DFT results

r²SCAN+rVV10 gives Sr$_{2}$I$_{3}$Br (P2$_{1}$, monoclinic) a net magnetization of 0.00 μB per atom.

r2SCAN gives NaWNF$_{4}$ (Cc, monoclinic) a net magnetization of 0.00 μB per atom.

r²SCAN+rVV10 predicts that Sc$_{2}$Cu$_{4}$As$_{5}$ (I4/mmm, tetragonal) has a net magnetization of 0.00 μB per atom.

r²SCAN+rVV10 predicts that LiAgCrO$_{4}$ (R3, rhombohedral) has a net magnetization of 0.00 μB per atom.

r2SCAN predicts that Rb$_{2}$AgAuH$_{6}$ (I4/mmm, tetragonal) has a net magnetization of 0.00 μB per atom.

r²SCAN+rVV10 predicts that beta-dipotassium ditelluride has a net magnetization of 0.00 μB per atom.

r²SCAN+rVV10 predicts that LiRaLaCl6 (P3) has a net magnetization of 0.00 μB per atom.

r2SCAN gives Ag$_{2}$Cu$_{2}$Ga$_{6}$O$_{9}$ (P2$_{1}$/m, monoclinic) a net magnetization of 0.00 μB per atom.

r²SCAN+rVV10 gives Cs$_{2}$CeBr$_{6}$ (P-3m1, trigonal) a net magnetization of 0.00 μB per atom.

r2SCAN gives Al$_{3}$Ge$_{5}$Si$_{2}$As$_{2}$ (P3m1, trigonal) a net magnetization of 0.00 μB per atom.

r²SCAN+rVV10 predicts that TlTcO4 (P21/c) has a net magnetization of 0.00 μB per atom.

r2SCAN predicts that LiNb$_{2}$Pd$_{2}$ (I4/mmm, tetragonal) has a net magnetization of 0.00 μB per atom.